Computed values

Compound  Symmetry  System  Method  Shortest distance between the two Al atoms [Å]
Ga<sub>11</sub>Al<sub>2</sub>Ag<sub>13</sub>O<sub>26</sub>  P-1, no. 2  closely spaced dopants  HSE06  2.940